Calculations on an O atom (bonded to 2 In and 1 Ga; 3.13 Å from the defect) at an O vacancy holding one H (charge -1; as H on metal; the missing O was bonded to 2 In and 2 Zn; nearest metals Zn at 2.1 Å, In at 2.2 Å, In at 2.3 Å, Zn at 2.3 Å and Ga at 3.4 Å) in underdense amorphous InGaZnO$_{4}$ of density 5.24 g/cm³ with r2SCAN meta-GGA (remark: not checked against measurements; a learned potential made the glass; it may ionize in a larger cell; metals trap two of the electrons, and in HSE06 such forms are almost never as stable as charge +1; without the cell's charged background, about 0.2 eV higher per unit of positive charge; with the core hole its sign may differ) yield an initial-state O 1s binding-energy shift (relative to its element's mean in the defect-free film) of -0.04 eV and an initial-state O 1s binding-energy shift (relative to the same atom without the defect) of -0.07 eV. Calculations on slip by 1/3[1-100] on the (0001) plane in InN (space group P6$_{3}$mc, No. 186) (glide set, free-hole concentration of 10×10²⁰ cm⁻³) with PBEsol on r2SCAN geometries (remark: not checked against measurements) yield a unstable stacking fault energy (relaxed only along the normal) of 1323 mJ/m² and a fault energy after the whole slip (relaxed only along the normal) of 67.1 mJ/m². Calculations on gaseous La(iPrCp)2⁻ (singlet, anion of: bis(isopropylcyclopentadienyl)lanthanum) with ωB97X-D3(BJ) (remark: a ground state's spin is unsure) yield a zero-point energy of 9.160 eV. With PBEsol (partly with r2SCAN force constants) + T-matrix and Boltzmann transport, we obtain for Cr on Si's site in 3C-SiC (space group F-43m) (neutral, 2 unpaired electrons, 1e20 defects/cm³) (remark: the same calculation in r2SCAN missed its lab check; leaves out scattering by the defect's spin or reorientation; from a small supercell, whose images affect the defect strongly) a mean phonon-defect scattering rate from the force-constant change alone (2 THz) of 0.076 ns⁻¹, a mean phonon-defect scattering rate from the force-constant change alone (3 THz) of 0.41 ns⁻¹, a mean phonon-defect scattering rate from the force-constant change alone (4 THz) of 1.4 ns⁻¹, a mean phonon-defect scattering rate from the force-constant change alone (6 THz) of 9.5 ns⁻¹, a mean phonon-defect scattering rate from the force-constant change alone (8 THz) of 70 ns⁻¹ and a mean phonon-defect scattering rate from the force-constant change alone (12 THz) of 39 ns⁻¹. Calculations on an isolated pair of neutral Rb and Pb atoms (lowest electronic state found, spin-unrestricted) with scalar-relativistic MP2 (remark: unlike r2SCAN's) yield a net number of unpaired spins (0.6 Å apart) of 3. With r2SCAN+rVV10, we obtain for the clean GaN(10-10) surface with an adsorbed Pd_2 cluster (most favorable lying-down configuration) a shortest Pd-Pd distance within the cluster of 2.79 Å, a shortest distance to a surface N atom of 2.11 Å, a net Bader charge on the cluster of -0.03 e, a net Hirshfeld spin moment on the cluster of 0.0 μB and an adhesion energy against the free cluster frozen in this shape (positive if bound) of 5.06 eV. Calculations on Cu on C's site in C (space group Fd-3m) (neutral, 3 unpaired electrons) with HSE06 (partly with r2SCAN force constants) + T-matrix and Boltzmann transport (remark: the same calculation in r2SCAN missed its lab check; leaves out scattering by the defect's spin or reorientation; rough, as it's largely extrapolated to long waves; from a small supercell, whose images affect the defect strongly) yield a lattice thermal conductivity at 300 K (1e21 defects/cm³) of 188 W/(m K). With a mean-field microkinetic model on rev-vdW-DF2 (worse than guessing on published processes), we obtain for thermal ALD of IrSi on Si-terminated IrSi(011) (axes b < a < c) from Ir(C2H4)2Cp, then SiH2I2 (doses: 10 Pa for 2 s then 100 Pa for 10 s, with 5 s purges) (remark: this model missed its lab check; growth from the precursor alone may be false; the model has no sink for the precursor's carbon, so any that stays limits growth; some by-products' volatility is assumed; by-products leave only because the model's crowding weakens their binding; self-limited growth, off the film's composition) a net Ir growth per cycle (400 °C) of 5.4 atoms/nm² and a net Si growth per cycle (400 °C) of 9.0 atoms/nm². With ωB97M-V//r2SCAN+rVV10 with a CCSD(T) cluster correction, we obtain for the reaction Cl* + H* → HCl(g) (recombinative desorption) with one atom from each of two neighbouring top atoms that aren't dimerised (SiH-Cl and SiH-H) on otherwise H-covered Si(001)-2×1 (2.36 nm² cell) (remark: r2SCAN+rVV10 missed its lab check on barriers; a lower path may exist) an activation barrier of 2.37 eV and a reverse barrier (from the adsorbed products) of 1.57 eV. With ωB97X-D3(BJ), we obtain for the transition state of the gas-phase ligand exchange MoF6 + Al(N(CH3)2)3 → Mo(N(CH3)2)F5 + Al(N(CH3)2)2F (singlet channel, step 2 out of 2) a Mo-F distance (bond that the reaction breaks) of 2.92 Å, a Mo-F Mayer bond order (bond that the reaction breaks) of 0.12, a Al-N distance (bond that the reaction breaks) of 2.15 Å, a Al-N Mayer bond order (bond that the reaction breaks) of 0.35, a Mo-N distance (bond that the reaction forms) of 2.05 Å and a Mo-N Mayer bond order (bond that the reaction forms) of 0.92. With ωB97M-V//ωB97X-D3(BJ), we obtain for the gas-phase dissociation MoEtCl⁻ (rearranged) → MoEt⁻ + Cl (remark: not checked against measurements) a dissociation energy at 0 K of 4.96 eV. With r2SCAN+rVV10, we obtain for a free-standing (110) film of 4 cation layers cut from tetragonal (P42/nmc) HfO2 (indexed on a 3.6 × 3.6 × 5.2 Å cell, with 2 H2O taken up on each face per 26 Å² cell) (remark: not checked against measurements; sensitive to the arrangement of H; the k-mesh can miss a band edge) an electron affinity (from the bulk band edge, mean of both faces) of 0.66 eV. Calculations on dissociation of adsorbed CH$_{3}$CH(CH$_{3}$)NH into CH$_{3}$CH(CH$_{3}$)N* and H* on Al-terminated θ-CuAl$_{2}$(001) with RPBE//rev-vdW-DF2 yield an activation barrier from the adsorbed reactant of 1.30 eV. With r2SCAN on r2SCAN+rVV10 geometries, we obtain for a C atom (in C12H30HfN3; bonded to 3 H and C; one of 6 alike) of the adsorbed product of the step O-H* + Hf(NEt2)4 → O-Hf(NEt2)3* + HNEt2 on α-cristobalite SiO$_{2}$(101) surface with 4.9 single silanol groups per nm² (coverage = 0.61/nm2) (remark: the product may have lower forms) a Bader charge of C (ground state) of -0.07 e, a Bader charge of C (with the core hole, counting its charge) of -1.13 e, an adsorbate's gain of Bader electrons with the core hole (which overstates the charge transfer) of 0.06 and a range of the initial-state C 1s shifts over the like atoms (highest less lowest) of 0.38 eV. With B2GP-PLYP-D3(BJ)//ωB97X-D3(BJ), we obtain for the gas-phase dissociation dmbd → CH3C(CH2)C(CH2)2 + H (parent molecule: 2,3-dimethyl-1,3-butadiene) (remark: not checked against measurements) a bond dissociation energy at 0 K of 3.80 eV. With B3LYP-D4/C-PCM, we obtain for the second transition state in the aqueous cleavage of the Si-O bond of Si(OH)2-O in the ring Si(OH)2O(Si(OH)2O)2 (a cluster model of strained SiO2) by HF2⁻ (3 further explicit waters, etchant at 1 mol/L, associative path; at this point: Si-O breaks and H transfer) a Si-O distance (bond to the leaving group) of 1.981 Å and a magnitude of the imaginary frequency of 180 cm-1. Calculations on an O atom (bonded to C, and to 2 Mo of the surface) of intact adsorbed RuCpEt(CO)2 on bare (110)-oriented molybdenum surface (coverage = 0.89/nm2) with RPBE ΔSCF on r2SCAN+rVV10 geometries (remark: its lab check passed, but had no case like this) yield a core-level O 1s binding energy (from the Fermi level, calibrated to one measured line) of 531.41 eV. Calculations on Cl$_{\mathrm{N}}$ in 2H-AlN (charge -1, spin 1/2, about Cs symmetry, nucleus: N with 4 Al at 1.88 to 1.99 Å, 1.99 Å from the atom with the most spin, mean of 2 alike) with DD-PBE0 on HSE06 geometries yield an isotropic ¹⁴N hyperfine coupling a of 13.4 MHz, an axial ¹⁴N hyperfine coupling b (A∥ = a + 2b) of 1.02 MHz, a quadrupole coupling eQVzz/h of ¹⁴N of -0.33 MHz and a net spin on the atom (in its Voronoi cell) of 0.029 electrons. Calculations on the gas-phase ion-pair formation e⁻ + SnMeBr2 → SnBr2⁻ + CH3⁺ + e⁻ with B2GP-PLYP-D3(BJ)//ωB97X-D3(BJ) (remark: not checked against measurements) yield a thermochemical threshold energy at 0 K of 9.00 eV. With rev-vdW-DF2//r2SCAN+rVV10, we obtain for the reaction O-H* + MoCl5 → O-MoCl4* + HCl at a full inhibitor layer of ethanol (bound by EtOH + OH* → C2H5O* + H2O; 5.4 per nm²), less one molecule per cell, on a-Al$_{2}$O$_{3}$ with a surface OH coverage of 7.2 per nm² (A = 1.11 nm² per cell) (remark: not checked against measurements; from a constrained structure, not a true saddle; one patch of a glass that a learned potential made; the slab has a lower form) a transition-state energy (relative to the separated reactants) of 0.99 eV, an activation barrier (from the adsorbed state) of 1.79 eV and a shift of the transition-state energy by the inhibitor (inhibited less uninhibited surface, each at its best site) of 2.00 eV. Calculations on the gas-phase dissociative ionization e⁻ + CHF=CF → C2F2 + H⁺ + 2 e⁻ (parent molecule: 1,2-difluorovinyl radical) with B2GP-PLYP-D3(BJ)//ωB97X-D3(BJ) (remark: not checked against measurements) yield a thermochemical threshold energy at 0 K of 16.21 eV. With ωB97X-D3(BJ), we obtain for the gas-phase transition state leading from NH$_{3}$ + SiH(NH$_{2}$)$_{3}$ to H$_{2}$ + Si(NH$_{2}$)$_{4}$ (singlet path; second reactant: a molecular model of a hydride on nitride; surface modeled: silicon nitride) a Si-N distance (forming bond) of 1.88 Å and a Si-N Mayer bond order (forming bond) of 0.71. With ωB97M-V//PBE0-D3(BJ), we obtain for the gas-phase reaction GaF3(PMe3) → GaF3 + PMe3 (remark: this method missed its lab check) a bond dissociation enthalpy at 298 K of 156.2 kJ/mol, a Gibbs energy of reaction at 298 K and 1 bar of 113 kJ/mol, a Gibbs energy of reaction at 500 K and 1 bar of 81 kJ/mol and a Gibbs energy of reaction at 700 K and 1 bar of 49 kJ/mol. With r2SCAN+rVV10, we obtain for monoclinic (P21/c) Hf0.5Zr0.5O2 (clamped to the polar phase's (001) plane at 0% biaxial strain, in its own lowest orientation, one quasi-random Hf16Zr16O64 cell) an effective coordination number of Hf of 6.7, a mean bond length of Hf of 2.128 Å, an effective coordination number of Zr of 6.7, a mean bond length of Zr of 2.139 Å, an effective coordination number of O of 3.4 and a mean bond length of O of 2.133 Å.